r2SCAN on r2SCAN+rVV10 geometries gives a surface Mo atom (bonded to 2 O and 10 Mo, and to Br of the adsorbate; 1.1 Å below the adsorbate-free surface's top heavy atom) beside reacted HBr (split into Br (on Mo) and H (on Mo)) on Mo(110) with one threefold-site O atom per two top-layer Mo atoms (2×1 periodicity) (coverage 0.89 × 10¹⁴ cm⁻²) (remark: other products may be lower) a Bader charge of Mo (ground state) of 0.71 e and a Bader charge of Mo (with the core hole, counting its charge) of 0.24 e.